Computed values

Crystal; Space group; System; Theory; Remark; Result
amorphous indium gallium zinc oxide with an atomic ratio of In:Ga:Zn = 2:1:1; -; "O atom (bonded to 1 In, 1 Ga and 1 Zn; 3.74 Å from the defect) at an O vacancy holding one H (charge -1; as H on metal; the missing O was bonded to 1 In, 1 Ga and 1 Zn; nearest metals Ga at 1.5 Å, In at 1.8 Å, Zn at 2.1 Å, In at 3.6 Å and In at 3.6 Å)"; HSE06 on r²SCAN geometries; "such values missed their lab check; a learned potential made the glass; it may ionize in a larger cell; metals trap two of the electrons, and in HSE06 such forms are almost never as stable as charge +1"; ¹⁷O quadrupole coupling constant (C_Q) 4.46 MHz
cubic Ir; Fm-3m; random distribution of Ge on the Ir sublattice, defect-to-lattice-site ratio 12.0:100; r²SCAN on PBEsol geometries; -; "estimated relative weight of Ir states in the Fermi-level PDOS 98 %; estimated relative weight of Ge states in the Fermi-level PDOS 2 %"
cubic Ni; Fm-3m; pure shear stress on the (001) plane in the [110] direction; RPBE; "not checked against measurements; in PBEsol an instability sets in before the peak"; engineering shear strain γ at the ideal shear strength 22.9 %
H-capped Si(111) (every first-layer Si bearing a single H); -; ordered monolayer of the alkene C13H24 (Si-H* + R-CH=CH2 → Si-CH2CH2R*, R = undec-10-enyl), coverage 3.91 molecules nm⁻², 2 per surface cell; BEEF-vdW on rev-vdW-DF2 geometries; not checked against measurements; ΔE_rxn per molecule (vs uncoated surface + gas, negative if favourable) -1.86 eV
O-doped SiGe (F-43m, 6.25% of Si sites substituted, 1.5×10²¹ cm⁻³); -; ordered alloy, periodic array of neutral dopants, at the undoped r2SCAN lattice, site symmetry mm2, no spin-orbit coupling; TASK on r²SCAN geometries; "not checked against measurements; the host is distorted throughout the cell; another form is close in energy, and other methods may prefer it"; "calculated average in-gap impurity band energy relative to the VBM 0.74 eV; calculated energy of the in-gap impurity band bottom with respect to the valence band edge 0.47 eV; calculated E_top − E_VBM for the impurity band in the gap 1.10 eV; proportion of in-gap impurity band states occupied by electrons 0.0 %; O-projected weight of the in-gap impurity band 6 %; fraction of the in-gap impurity band localized on the nearest neighbors of O 49 %"
*AlHCl2 → *AlHCl + *Cl on the Al/Ru-terminated RuAl(110) facet; -; -; rev-vdW-DF2; -; "TS Al···Cl distance (bond cleavage) 2.64 Å; imaginary frequency of the transition state (magnitude, rigid slab) 54 cm-1; net Bader charge on the adsorbate in the activated complex 0.12 e; ZPE difference between transition state and initial state -0.02 eV"
atomic O adsorbed on Si-terminated IrSi(011) (axes b < a < c) precovered with 15.3 Si per nm²; -; 1.57 nm² cell; rev-vdW-DF2; the layer is metastable; nearest surface Si distance from adsorbate O 1.69 Å
6-atom copper nucleus on the clean GaAs(110) surface; -; lowest-lying isomer found, unreacted with the support; PBEsol; "the same calculation in r2SCAN+rVV10 missed its lab check; an atom lies within the surface; includes a change of depth between the clusters; a larger cell may hold a lower, longer shape; rests on an intact structure that is metastable against reacting with the surface"; "binding energy relative to separate adsorbed clusters of 4 and 2 atoms (positive if bound) 0.43 eV; binding energy relative to separate adsorbed clusters of 3 and 3 atoms (positive if bound) 1.12 eV"
shorted capacitor of polar (Pca21) Hf0.5Zr0.5O2 (001) on Ti-ended TiN(111) and under Ta(110); -; 8 cation planes thick, ordered alloy, rock-salt TiN and bcc Ta strained to fit the film, abrupt single-domain model, polarization counted from cubic fluorite; r²SCAN+rVV10; not checked against measurements; "ΦBn(P↑) − ΦBn(P↓), averaged over both interfaces 0.64 eV; areal energy difference ΔE/A (polarised up minus polarised down) -0.27 J/m²; top-contact voltage for zero energy difference between opposite polarizations, to linear order 0.25 V"
Mg3CdTe4; P-43m; Ta on Mg's site, an ordered alloy; DD-RSH-CAM; -; free-to-bound emission linewidth at 300 K (hole capture in charge state 0) 0.28 eV
amorphous gallium zinc oxide with an atomic Ga:Zn ratio of 5:1; -; O atom (of those within 4 Å) whose 1s level changes most at an O vacancy (charge 0); LAK with a full core hole on r²SCAN geometries; "such values missed their lab check; a learned potential made the glass; some sites include a lasting rearrangement of the glass"; "onset energy E_onset of the O K absorption edge at 0.25 Mb (average of 32 site values, 1 eV broadening, calibrated against the measured ZnO peak) 532.27 eV; min E_onset of the O K edge (32 sites, σ_abs = 0.25 Mb, broadening 1 eV, aligned to exp. ZnO peak) 531.44 eV; O K-edge onset (σ = 0.25 Mb, 1 eV broadening, calibrated to expt. ZnO peak, max. of 32 sites) 533.19 eV; 1σ(E_onset) for O K-edge absorption over 32 sites 0.46 eV; O K-edge XAS onset energy averaged over the 3 sites coordinated by 2 Ga (at a cross section of 0.25 Mb, broadened by 1 eV, aligned to the experimental ZnO peak) 531.60 eV; mean O K-edge leading-edge position at 0.25 Mb for the 14 sites with 2 Ga and 1 Zn in the first coordination shell (1 eV broadening, calibrated to the experimental ZnO peak position) 532.29 eV"
amorphous indium gallium zinc oxide with an atomic ratio of In:Ga:Zn = 1:3:6; -; "O atom (neighbours Zn at 1.98 Å (which has 4 O), Zn at 1.99 Å (4 O), Zn at 2.01 Å (4 O), In at 2.18 Å (3 O); 1.54 Å from the defect) at an O vacancy (charge 0; the missing O was bonded to 1 In, 1 Ga and 2 Zn; nearest metals In at 1.6 Å, Ga at 1.9 Å, Zn at 2.1 Å, Zn at 2.1 Å and Zn at 3.5 Å), smeared by 1 eV, energy axis anchored to the peak position measured for ZnO"; r²SCAN with a full core hole; "such values missed their lab check; a learned potential made the glass"; "O K-edge absorption onset at a cross section of 0.25 Mb 531.85 eV; center of gravity of the O K-edge absorption from 528 to 548 eV 538.53 eV; position of the 1st of 3 absorption peaks at the O K edge 535.0 eV; O K-edge XAS peak position (peak 2 of 3) 541.9 eV; energy position of peak 3 of 3 in the O K-edge absorption spectrum 544.7 eV"
fivefold site on the (01-12) surface of GaF3; -; ligand transfer F* + NbCl5 → Cl* + NbFCl4, which hands Cl to a top Ga atom (originally bonded to 5 F), surface area of 2.01 nm² per cell; rev-vdW-DF2//r²SCAN+rVV10; "r2SCAN+rVV10 missed its lab check on barriers; a lower path may exist; a more strongly bound state lies off this path; no saddle was found; the ligand ends on another atom"; largest cumulative energy rise from any state to a later one on the reaction and desorption pathway 0.98 eV
Y,V-codoped polar orthorhombic HfO2 (Pca2₁) with 9.38% Y and 9.38% V on the cation sites; -; zero stress, single Hf26Y3V3O64 SQS cell, homogeneous polarization switching with polar and spacer layers interchanged; r2SCAN; "not checked against measurements; another path to the same state is lower"; polarization reversal barrier 29.7 meV per formula unit
hydroxylated α-cristobalite SiO2(101) (single silanols, 4.9 OH/nm²); -; "band of the O-H stretch of weakly hydrogen-bonded OH bonded to Si (the lower in wavenumber of 2 such; one mode per cell) at the reacting site after the step O-SiMe3* + [AlMe2(OiPr)]2 → O-Al2Me3(OiPr)2* + SiMe4 (earlier: SiMe3(NMe2) binds at O-H and loses NMe2 as HNMe2), in-plane cell area of 1.6 nm²"; r²SCAN+rVV10; "such values missed their lab check in r2SCAN+rVV10; the product may have lower forms"; "harmonic normal-mode frequency 3712 cm-1; ν̃_harm with H replaced by ²H 2703 cm-1"
HCOOH* → HCOO* + H* on Ru(10-15) precovered with 0.6 cymene nm⁻²; -; 1.69 nm² cell, cymene: p-cymene; harmonic transition-state theory on rev-vdW-DF2; "this method missed its lab check on clean surfaces' barriers; the search may have missed a lower arrangement of the layer"; log10 of the reverse rate constant in s⁻¹ at 300 °C, per site at unit coverages -1.9